A thin (111)-oriented layer of Ni3Fe (about 8 Å thick, with Pt for the outermost Ni) was studied in GGA-PBEsol, where its electron work function equals 5.46 eV.
A thin (001)-oriented layer of Sr2VO4 (about 13 Å thick, with Ca for the outermost Sr) was studied in GGA-PBEsol, where its electron work function equals 2.59 eV.
Within GGA-PBE, a thin (11-20)-oriented layer of In2PSb (about 8 Å thick (on the ordered crystal's own axes)) is found to have an electron work function of 4.13 eV.
Within GGA-PBE, a (010)-oriented Nb3CN2 surface in Immm, #71 (4.4 Å film) is found to have an electron work function of 3.23 eV.
A thin (001)-oriented layer of Au4Ag (about 7 Å thick ({110} on the underlying cubic axes), with Pt for the outermost Au) was studied in r2SCAN meta-GGA, where its electron work function equals 5.19 eV.
a (11-20)-oriented Pb2SSe surface in R-3m, #166 (6.5 Å film) was studied in GGA-PBE, where its electron work function equals 4.34 eV.
Within DFT-LDA, a (100)-oriented Pd4S surface in P-421c, #114 (5.1 Å film) is found to have an electron work function of 5.39 eV.
a (100)-oriented Sr2HfRuO6 surface in I4/m, #87 (8.4 Å film) was studied in PW91, where its electron work function equals 4.05 eV.
The (001) surface of WGe2 in I4/mmm (4.1 Å film) was studied in WC, where its electron work function equals 4.57 eV.
Within GGA-PBE, a (100)-oriented CoNiGeSi surface in P21, #4 (13.7 Å film) is found to have an electron work function of 4.57 eV.
A thin (001)-oriented layer of Hf3C2N (about 14 Å thick, with B for the outermost C) was studied in optB88-vdW, where its electron work function equals 4.61 eV.
A thin (100)-oriented layer of Ta4NbC5 (about 9 Å thick ({211} on the underlying cubic axes), with Hf for the outermost Ta) was studied in r2SCAN meta-GGA, where its electron work function equals 3.75 eV.
Within r²SCAN+rVV10, a (010)-oriented Zr3MoC4 surface in C2/m, #12 (4.9 Å film) is found to have an electron work function of 3.58 eV.
The (11-20) surface of MoSiC2 in P3m1 (9.3 Å film) was studied in r2SCAN meta-GGA, where its electron work function equals 4.55 eV.
a (010)-oriented TaNbC2 surface in R-3m, #166 (6.3 Å film) was studied in GGA-PBEsol, where its electron work function equals 4.19 eV.
Within optB88-vdW, a (100)-oriented RhCo surface in Pmmn, #59 (7.8 Å film) is found to have an electron work function of 4.41 eV.
a (100)-oriented MoAs2 surface in C2/m, #12 (3.9 Å film) was studied in r2SCAN meta-GGA, where its electron work function equals 4.54 eV.
Within GGA-PBE, a (10-11)-oriented In surface in R-3m, #166 (8.6 Å film) is found to have an electron work function of 3.88 eV. Experimentally, In (phase not stated) has a work function of 4.12 eV (polycrystal or average over low-index faces).
Within GGA-PBEsol, the (010) surface of IrPtSi2 in P21/m (3.5 Å film) is found to have an electron work function of 4.70 eV.
Within GGA-PBEsol, a (001)-oriented Au2Cu3 surface in C2/m, #12 (16.7 Å film) is found to have an electron work function of 4.73 eV.
a (001)-oriented B20 NiSi surface (8.9 Å film) was studied in DFT-LDA, where its electron work function equals 4.96 eV. In the lab, NiSi (Pnma) shows a work function of 4.82 eV.
The (100) surface of TiNiGeSi in Pmn21 (3.8 Å film) was studied in r2SCAN meta-GGA, where its electron work function equals 4.60 eV.
Within GGA-PBE, the (001) surface of PdSn4 in Ccce (6.5 Å film) is found to have an electron work function of 4.14 eV.
a (10-10)-oriented AuFeTe2 surface in P-3m1, #164 (10.7 Å film) was studied in PW91 (remark: doubtful), where its electron work function equals 4.65 eV.
a (100)-oriented FeB-type TiSi surface in Pnma, #62 (9.7 Å film) was studied in optB86b-vdW, where its electron work function equals 3.18 eV.
Within GGA-PBEsol, a (100)-oriented Si3C2Ge surface in I-4m2, #119 (9.8 Å film) is found to have an electron work function of 4.48 eV.
a (100)-oriented HfTiN surface in Cmmm, #65 (7.0 Å film) was studied in GGA-PBEsol, where its electron work function equals 3.65 eV.
a (100)-oriented Fe2CoNi surface in Pmma, #51 (7.0 Å film) was studied in GGA-PBEsol, where its electron work function equals 4.73 eV.
The (110) surface of B2 CoFe in Pm-3m (6.0 Å film) was studied in GGA-PBEsol, where its electron work function equals 4.91 eV.
A thin (001)-oriented layer of Pt (about 10 Å thick, with Rh for the outermost Pt) was studied in GGA-PBEsol, where its electron work function equals 5.25 eV.
a (010)-oriented FeNiSi2 surface in Pmn21, #31 (10.6 Å film) was studied in DFT-LDA (remark: doubtful), where its electron work function equals 4.95 eV.
a (010)-oriented W3MoSi8 surface in Immm, #71 (7.9 Å film) was studied in vdW-DF-cx, where its electron work function equals 4.51 eV.